[ωB97X-D3(BJ)] gaseous Rh(OMe), name: methoxorhodium: zero-point energy = 1.100 eV, lowest harmonic wavenumber = 39 cm-1, highest harmonic wavenumber = 3061 cm-1
[r²SCAN-D4/SMD//B3LYP-D4] the aqueous cleavage of the Si-O bond of SiF3-OSi(OSiH3)3 (a cluster model of SiO2) by acid hydrolysis with H3O⁺, 3 further explicit waters, etchant at 1 mol/L, associative path (remark: this method missed its lab check; in ωB97M-V/SMD it lies below a neighboring minimum, so is no barrier from that side; probably too high, as the hydronium must stay beside the bond): Gibbs energy of the second transition state relative to the separated reactants (H transfer, 25 °C) = 46.7 kJ/mol
[transition-state theory on HSE06-D3(BJ)//r²SCAN+rVV10] (0001) surface of β-Si3N4 with 6.0 NH2 nm⁻² and 6.0 NH nm⁻², etch step (*N)2(*NH)Si(NH2) + H2O(g) → (*N)2(*NH)Si(OH) + NH3(g) (H2O replacing NH2), 1.50 nm² supercell (remark: r2SCAN+rVV10 missed its lab check on barriers): log10 of the rate of crossing the barrier in s⁻¹ (from the gas at 1 Torr, per free site, 25 °C) = -19.8, log10 of the rate of crossing the barrier in s⁻¹ (from the gas at 1 Torr, per free site, 250 °C) = -10.6, log10 of the rate of crossing the barrier in s⁻¹ (from the gas at 1 Torr, per free site, 600 °C) = -5.6, log10 of the rate constant of crossing the barrier in s⁻¹ (from the adsorbed state, 25 °C) = -15.5, log10 of the rate constant of crossing the barrier in s⁻¹ (from the adsorbed state, 250 °C) = -3.9, log10 of the rate constant of crossing the barrier in s⁻¹ (from the adsorbed state, 600 °C) = 2.3
[PBEsol] NiAl (Pm-3m), ledge along [011] on the (100) surface terminated by the Al layer, unreconstructed, one layer high, from the vicinal (3 -1 1) surface with terraces 6.1 Å wide, second lowest-energy edge termination in PBEsol at midway chemical potentials, whose least coordinated atom is Al with 6 neighbours, stoichiometric: lowering of the step energy by relaxation (per period) = 127 meV, number of missing neighbours per period (within 2.98 Å, beyond the terraces') = 6, step period = 4.05 Å, step height = 2.86 Å